rutile SnO2(110) with 4.7 nm⁻² terminal OH and 4.7 nm⁻² bridging OH, reaction Ru(dmbd)(CO)3 → Ru(dmbd)(CO)2* + CO (Ru(dmbd)(CO)3 = tricarbonyl(2,3-dimethylbutadiene)ruthenium), 1.29 nm² cell / r2SCAN+rVV10 (remark: not checked against measurements; sensitive to the slab's thickness) / reaction energy before product desorption, relative to the separated reactants 0.63 eV / energy of the separated products relative to the separated reactants 0.73 eV / E_des of the gaseous product 0.10 eV
Mo(110) (clean surface), MoO2Cl2 adsorbed on a full inhibitor layer of butyltrihydroxysilane (bound by Si(nBu)(OH)3 → SiC4H11O3* + ½ H2; 5.2 per nm²), 1.54 nm² cell / optB88-vdW//r2SCAN+rVV10 (remark: not checked against measurements; includes a rearrangement of the surface; the adsorbed precursor is ionized, so this holds only at about one per cell; the reference layer relaxed to a lower form) / molecular ΔE_ads (negative for binding) -0.99 eV
bare W(110), reaction [C2H3O2]* + MoO2(acac)2 → acac* + [C2H3O2]MoO2(acac)* (MoO2(acac)2 = bis(acetylacetonato)dioxomolybdenum) at a full inhibitor layer of acetic acid (bound by AcOH → C2H3O2* + ½ H2; 7.4 per nm²), 1.48 nm² cell, gas at 10 Pa / transition-state theory on r2SCAN+rVV10 (remark: not checked against measurements; a surface atom is drawn up, over an unknown barrier; from a constrained structure, not a true saddle; with estimated vibrations) / lg(A/s⁻¹) for the forward reaction of the adsorbed reactant, T = 250 °C 8.8 / log10(k/s⁻¹) from the adsorbed state at 250 °C -56.8
amorphous HfO2 surface with OH groups at a density of 6.7 nm⁻², following the adsorption step Ru(DMBD)(CO)3 → Ru(DMBD)(CO)2* + CO, reaction Ru(dmbd)(CO)2* + H2 → Ru(dmbd)(CO)(H2)* + CO, 1.19 nm² cell / HSE06-D3(BJ)//r2SCAN+rVV10 (remark: not checked against measurements; one patch of a glass that a learned potential made; the ligand could probably leave far faster unaided; the precursor's own reaction is doubtful) / activation barrier from the adsorbed state 1.77 eV / energy of the transition state with respect to the separated reactants 1.64 eV
methyl-terminated amorphous SiO2 with residual OH (2.8 Si-CH3 and 1.4 OH per nm²), a model of SiOCH, tris(dimethylamino)silane adsorbed on a full inhibitor layer of (dimethylamino)trimethylsilane (bound by SiMe3(NMe2) + H* → SiC3H9* + C2H7N; 0.7 per nm²), 1.45 nm² cell, gas at 10 Pa / transition-state theory on rev-vdW-DF2//r2SCAN+rVV10 (remark: not checked against measurements; one patch of a glass that a learned potential made; the slab may have a lower form; with estimated vibrations) / log10 of the equilibrium fractional coverage by the intact molecule at 250 °C, ignoring reactions -8.4
bare NiAl(110), reaction Ru(dmbd)(CO)3 → C9H9O3Ru* + H* (by C-H scission; Ru(dmbd)(CO)3 = tricarbonyl(2,3-dimethylbutadiene)ruthenium), 0.92 nm² cell / rev-vdW-DF2//r2SCAN+rVV10 (remark: r2SCAN+rVV10 missed its lab check on barriers; other bonds change too) / energy of the transition state with respect to the separated reactants -0.18 eV
bare (100) face of TiN, reaction CCTBA → Co2(CO)5(C6H10)* + CO* (CCTBA = dicobalt hexacarbonyl tert-butylacetylene) at a full inhibitor layer of aniline (bound by aniline → C6H6N* + ½ H2; 4.5 per nm²), 1.78 nm² cell, gas at 10 Pa / transition-state theory on rev-vdW-DF2//r2SCAN+rVV10 (remark: not checked against measurements; from a constrained structure, not a true saddle; the final products' energy is unknown; with estimated vibrations) / common logarithm of the net per-site reaction rate in s⁻¹ at 150 °C, competition from other reactions ignored -61.4 / common logarithm of the net per-site reaction rate in s⁻¹ at 250 °C, competition from other reactions ignored -50.1 / common logarithm of the net per-site reaction rate in s⁻¹ at 350 °C, competition from other reactions ignored -42.4
Ru(0001) (clean surface), reaction HfCp(NMe2)3 → C11H22HfN3* + H* (by C-H scission; HfCp(NMe2)3 = (cyclopentadienyl)tris(dimethylamido)hafnium) at a full inhibitor layer of butyltrihydroxysilane (bound by Si(nBu)(OH)3 → SiC4H11O3* + ½ H2; 5.1 per nm²), less one molecule per cell,, 1.57 nm² cell, gas at 10 Pa / transition-state theory on r2SCAN+rVV10 (remark: not checked against measurements; a higher saddle may lie on the way; an unconfirmed saddle; the reference layer relaxed to a lower form; with estimated vibrations) / lg(A/s⁻¹) for the forward reaction of the adsorbed reactant, T = 250 °C 8.4 / log10(k/s⁻¹) from the adsorbed state at 250 °C -14.4
AlN(0001), with NH2 on three in four of the top Al atoms and NH3 on the rest, carrying the product of RuCpEt(CO)2 → Ru(C5H5)Et(CO)* + CO, reaction Ru(C5H5)Et(CO)* + H2 → Ru(C5H5)Et(CO)(H2) (which leaves the surface, with the co-reactant's H-H bond parted), 1.00 nm² cell, gas at 10 Pa / transition-state theory on rev-vdW-DF2//r2SCAN+rVV10 (remark: not checked against measurements; the polar slab has an unscreened field; the precursor's own reaction is doubtful) / common logarithm of the net per-site reaction rate in s⁻¹ at 150 °C, competition from other reactions ignored -2.2 / common logarithm of the net per-site reaction rate in s⁻¹ at 250 °C, competition from other reactions ignored -0.8 / common logarithm of the net per-site reaction rate in s⁻¹ at 350 °C, competition from other reactions ignored 0.2 / common logarithm of the net per-site reaction rate in s⁻¹ at 450 °C, competition from other reactions ignored 0.9
(2×1)-reconstructed Si0.5Ge0.5(100) with each dimer atom capped by one H, reaction Ge-H* + PH2(tBu) → Ge-PH2* + isobutane (PH2(tBu) = (tert-butyl)phosphine), 1.22 nm² cell / ωB97M-V//r2SCAN+rVV10 (remark: r2SCAN+rVV10 missed its lab check on barriers; a lower path may exist; a structure isn't fully relaxed; its electronic state is in doubt; one random arrangement of the alloy) / activation barrier from the adsorbed state 3.46 eV / energy of the transition state with respect to the separated reactants 3.00 eV
amorphous Al2O3 with 7.2 OH per nm², reaction O-[C5H10F3Si]* + MoO2Cl2 → O-MoO2Cl* + [C5H10F3Si]Cl at a full inhibitor layer of (dimethylamino)dimethyl(3,3,3-trifluoropropyl)silane (bound by SiMe2(C2H4CF3)(NMe2) + H* → SiC5H10F3* + C2H7N; 1.8 per nm²), less one molecule per cell,, 1.11 nm² cell / r2SCAN+rVV10 (remark: not checked against measurements; one patch of a glass that a learned potential made; the slab has a lower form) / energy of the transition state with respect to the separated reactants 0.13 eV / activation barrier from the adsorbed state 1.65 eV / reaction energy before product desorption, relative to the separated reactants -1.01 eV / energy of the separated products relative to the separated reactants -0.38 eV
amorphous Ta2O5 with 4.7 OH per nm², carrying the product of Ru(chd)(CO)3 → Ru(chd)(CO)2* + CO, reaction Ru(chd)(CO)2* + H2 → Ru(chd)(CO)2(H2) (which leaves the surface), 1.27 nm² cell / r2SCAN+rVV10 (remark: not checked against measurements; one patch of a glass that a learned potential made; the precursor's own reaction is doubtful; the slab has a lower form) / reaction energy before product desorption, relative to the separated reactants -0.18 eV / energy of the separated products relative to the separated reactants 0.80 eV / E_des of the gaseous product 0.98 eV
(0001) facet of hexagonal La2O3 bearing 10.0 hydroxyl (OH) groups per square nanometer, reaction MoO2Cl2 → MoO2Cl* + Cl*, 1.20 nm² cell / HSE06-D3(BJ)//r2SCAN+rVV10 (remark: r2SCAN+rVV10 missed its lab check on barriers; a higher saddle may lie on the way; an unconfirmed saddle; includes a surface proton's move; other bonds change too; the slab has a lower form; the surface has many forms, and lower ones may exist) / activation barrier from the adsorbed state 0.08 eV
Rh(111) (clean surface), reaction [C6H6N]* + HfCl4 → Cl* + [C6H6N]HfCl3 at a full inhibitor layer of aniline (bound by aniline → C6H6N* + ½ H2; 3.0 per nm²), 0.99 nm² cell, gas at 10 Pa / transition-state theory on optB88-vdW//r2SCAN+rVV10 (remark: not checked against measurements; from a constrained structure, not a true saddle; its electronic state is in doubt; r2SCAN+rVV10's magnetism here may be an artefact; the separated products may be too high; with estimated vibrations) / common logarithm of the net per-site reaction rate in s⁻¹ at 150 °C, competition from other reactions ignored 3.6 / common logarithm of the net per-site reaction rate in s⁻¹ at 250 °C, competition from other reactions ignored 3.5 / common logarithm of the net per-site reaction rate in s⁻¹ at 350 °C, competition from other reactions ignored 3.7
Cu(111) (clean surface), reaction AlHMe2 → AlMe2* + H* (AlHMe2 = hydridodimethylaluminium) at a full inhibitor layer of aniline (bound by aniline → C6H6N* + ½ H2; 5.4 per nm²), less one molecule per cell,, 1.48 nm² cell / rev-vdW-DF2//r2SCAN+rVV10 (remark: not checked against measurements) / reaction energy before product desorption, relative to the separated reactants -0.91 eV
Si(110) slab with one H adsorbed on each Si atom of the top layer, methoxo(methyl)bis(methylcyclopentadienyl)hafnium adsorbed, 1.25 nm² cell, gas at 10 Pa / transition-state theory on HSE06-D3(BJ)//r2SCAN+rVV10 (remark: not checked against measurements) / log10 of the equilibrium fractional coverage by the intact molecule at 250 °C, ignoring reactions -8.1
bare cubic TaN(100), distorted, tricarbonyl(2,3-dimethylbutadiene)ruthenium adsorbed, 1.54 nm² cell / r2SCAN+rVV10 (remark: not checked against measurements; a structure isn't fully relaxed; includes a rearrangement of the surface; its electronic state is in doubt; the adsorbed molecule has a nearly broken bond; the ideal slab's distortion is peculiar to this cell) / molecular ΔE_ads (negative for binding) -3.55 eV
non-crystalline Si3N4 with 4.3 surface NH2 and 4.3 surface NH per square nanometer, reaction N-H* + NiCp2 → N-Ni(C5H5)* + CpH (NiCp2 = bis(cyclopentadienyl)nickel), 1.16 nm² cell / ωB97M-V//r2SCAN+rVV10 (remark: not checked against measurements; its edge-sharing tetrahedra may be unusually reactive; one patch of a glass that a learned potential made; the slab has a lower form) / reaction energy before product desorption, relative to the separated reactants 0.38 eV / energy of the separated products relative to the separated reactants 0.75 eV / overall reaction energy, separated reactants to separated products (annealed surface) 0.47 eV / E_des of the gaseous product 0.37 eV
native oxide of molybdenum, modeled as amorphous MoO3 with 4.1 OH per nm², reaction Ru(EtCp)(NC4H4) → C11H12NRu* + H* (by C-H scission; Ru(EtCp)(NC4H4) = (ethylcyclopentadienyl)(pyrrolyl)ruthenium), 1.46 nm² cell, gas at 10 Pa / transition-state theory on optB88-vdW//r2SCAN+rVV10 (remark: r2SCAN+rVV10 missed its lab check on sticking probabilities; an upper limit; from a constrained structure, not a true saddle; its electronic state is in doubt; one patch of a glass that a learned potential made; with estimated vibrations) / common logarithm of the net per-site reaction rate in s⁻¹ at 150 °C, competition from other reactions ignored -17.6 / common logarithm of the net per-site reaction rate in s⁻¹ at 250 °C, competition from other reactions ignored -12.2 / common logarithm of the net per-site reaction rate in s⁻¹ at 350 °C, competition from other reactions ignored -10.3 / common logarithm of the net per-site reaction rate in s⁻¹ at 450 °C, competition from other reactions ignored -9.2
amorphous Si2N2O surface terminated with 1.7 NH2, 3.4 OH and 3.4 NH groups per nm², reaction O-[C3H9Si]* + Hf(NMe2)4 → O-Hf(NMe2)3* + [C3H9Si]NMe2 (Hf(NMe2)4 = tetrakis(dimethylamido)hafnium) at a full inhibitor layer of (dimethylamino)trimethylsilane (bound by SiMe3(NMe2) + H* → SiC3H9* + C2H7N; 2.5 per nm²), 1.18 nm² cell, gas at 10 Pa / transition-state theory on r2SCAN+rVV10 (remark: not checked against measurements; an unconfirmed saddle; its edge-sharing tetrahedra may be unusually reactive; one patch of a glass that a learned potential made; the slab has a lower form; with estimated vibrations) / common logarithm of the net per-site reaction rate in s⁻¹ at 150 °C, competition from other reactions ignored -33.9 / common logarithm of the net per-site reaction rate in s⁻¹ at 250 °C, competition from other reactions ignored -29.2 / common logarithm of the net per-site reaction rate in s⁻¹ at 350 °C, competition from other reactions ignored -26.0
Co native oxide surface model: wurtzite CoO(0001), 5.7 OH/nm², all bridging, (cyclopentadienyl)tris(dimethylamido)hafnium adsorbed, 1.40 nm² cell / transition-state theory on optB88-vdW//r2SCAN+rVV10 (remark: not checked against measurements; includes a rearrangement of the surface; this method nearly closes the oxide's gap) / E_a(molecular desorption, 250 °C) in the Arrhenius rate law 1.52 eV / log10 of the rate coefficient for molecular desorption in s⁻¹ at 150 °C 5.3 / log10 of the rate coefficient for molecular desorption in s⁻¹ at 250 °C 8.7 / log10 of the rate coefficient for molecular desorption in s⁻¹ at 350 °C 11.1 / log10 of the rate coefficient for molecular desorption in s⁻¹ at 450 °C 12.8
disordered RuO2 on Ru(0001) with an OH density of 3.8 nm⁻² (ruthenium native-oxide model), reaction C5H7O2* + H2O → Hacac + OH* at a full inhibitor layer of acetylacetone (enol) (bound by Hacac + OH* → C5H7O2* + H2O; 2.5 per nm²), 1.57 nm² cell / optB88-vdW//r2SCAN+rVV10 (remark: r2SCAN+rVV10 missed its lab check on layers' densities and losses; a higher saddle may lie on the way; an unconfirmed saddle; its electronic state is in doubt; one patch of a glass that a learned potential made; the saddle covers only an earlier part of the step) / activation barrier from the adsorbed state 1.08 eV / energy of the transition state with respect to the separated reactants 0.04 eV
Pt(111) (clean surface), MoCl5 adsorbed on a full inhibitor layer of butanethiol (bound by BuSH → C4H9S* + ½ H2; 5.4 per nm²), 1.67 nm² cell / transition-state theory on rev-vdW-DF2//r2SCAN+rVV10 (remark: not checked against measurements; each molecule is taken to wait as the bound ion; the adsorbed precursor is ionized, so this holds only at about one per cell; with estimated vibrations) / E_a(molecular desorption, 400 °C) in the Arrhenius rate law 0.97 eV / log10 of the rate coefficient for molecular desorption in s⁻¹ at 250 °C 7.5 / log10 of the rate coefficient for molecular desorption in s⁻¹ at 400 °C 9.6 / log10 of the rate coefficient for molecular desorption in s⁻¹ at 550 °C 10.9
bare TiSi2 (C54) (001), reaction Hf(MeCp)2Me2 → C14H19Hf* + H* (by C-H scission; Hf(MeCp)2Me2 = dimethylbis(methylcyclopentadienyl)hafnium), 1.57 nm² cell, gas at 10 Pa / transition-state theory on r2SCAN+rVV10 (remark: this method missed its lab check on sticking probabilities; the slab has a lower form) / log10 of the reactive sticking coefficient at 250 °C 0.0